| formula | case | method | remark | net growth per cycle of nickel at a deposition temperature of 100 °C [atoms/nm²] | net growth per cycle of nickel at a deposition temperature of 200 °C [atoms/nm²] |
|---|---|---|---|---|---|
| Ni thermal ALD on Ni(111) with Ni(CO)4 as the precursor and NH3 as the co-reactant | doses: 10 Pa for 2 s then 100 Pa for 10 s, with 5 s purges | a mean-field microkinetic model on r²SCAN+rVV10//rev-vdW-DF2 (worse than guessing on published processes) | this model missed its lab check; the model has no sink for the precursor's carbon, so any that stays limits growth; saturation is unsure, as dense layers rebuild the surface; unlimited, CVD-like growth from an endless supply of gas, with solid C favoured | 1.3 | 870 |